First-principles data

TEGa/Cu(100), bare surface, adsorbed without dissociation, 0.99/nm² | rev-vdW-DF2 (remark: partly dissociated, with a bond stretched by over 18%) | d$_{min}$(Ga_ads-Cu_surf) 2.54 Å
equilibrium [WO$_3$(OH)]⁻ + C$_6$H$_5$NO$_2$ ⇌ [WO$_2$(C$_6$H$_4$NO$_2$)(OH)$_2$]⁻ in aqueous solution, ligand, in any protonation state: picolinate | DLPNO-CCSD(T)/CBS//B3LYP-D4 plus ωB97M-V/SMD solvation with no outer waters (remark: not checked against measurements, and ωB97M-V/SMD's mean absolute error on binding constants is 9.3 log units) | logarithm of the equilibrium constant (log_10 K) at 25 °C 4.0
oxidative addition PtCl2(CO)(g) + SiHCl3(g) → PtH(SiCl3)Cl2(CO)(g) | CCSD(T)//ωB97X-D3(BJ) (remark: the same calculation in ωB97M-V missed its lab check on activation energies; its basis overbinds saddles with such heavy atoms, so the barrier is probably too low) | 298 K activation enthalpy for the singlet channel measured from the separated-reactant asymptote -34.1 kJ/mol
2% biaxially tensile-strained free-standing ML 2H-WSe$_2$ containing one Mo_W defect | r²SCAN+rVV10 (remark: not checked against measurements) | neutral formation energy with elemental references body-centred cubic molybdenum and tungsten -0.45 eV
an extra Ag atom in amorphous HfO2, charge 0, mean over cells | HSE06 on r²SCAN geometries (remark: not checked against measurements; a learned potential made the glass; a lower path may be missing; charge or spin leaves the guest in some cells; may be too low, as a lower state was found) | energy barrier to migrate 10 Å from the most stable site 2.87 eV
InAs(110) clean surface, reaction CBr4(g) → CBr3* + Br* (dissociative adsorption; CBr3 goes to the In atom and Br to the As atom) at two bonded surface atoms (bare In and bare As), 1.57 nm² supercell | transition-state theory on RPBE//r²SCAN+rVV10 (remark: r2SCAN+rVV10 missed its lab check on barriers; other bonds change too; the saddle may be that of another motion) | log10 of the rate in s⁻¹ per unoccupied site for gas-phase reactant at 1 Torr crossing the barrier at 400 °C -3.7 | log10 of the rate in s⁻¹ per unoccupied site for gas-phase reactant at 1 Torr crossing the barrier at 550 °C -2.6 | log10 of the rate in s⁻¹ per unoccupied site for gas-phase reactant at 1 Torr crossing the barrier at 700 °C -1.8
amorphous In-Ga-Zn-O (In:Ga:Zn = 5:1:3), Ga atom (bonded to 4 O at 1.86 to 1.90 Å), quenched, defect-free, sample ID 6 | r2SCAN (remark: such values missed their lab check; a learned potential made the glass) | ⁷¹Ga C_Q 18.6 MHz | EFG asymmetry parameter η 0.45
Janus monolayer PbGeTe$_2$ of SnS type with Ge–Te in the top sublayer and Pb–Te in the bottom sublayer, coherent polarization switching at fixed lattice, s = path length over all atoms | r²SCAN+rVV10 (remark: not checked against measurements) | energy at reaction coordinate s = 0.81 Å with respect to the initial structure 45.8 meV per 4-atom cell | energy at reaction coordinate s = 0.93 Å with respect to the initial structure 11.8 meV per 4-atom cell | energy at reaction coordinate s = 1.03 Å with respect to the initial structure 0.0 meV per 4-atom cell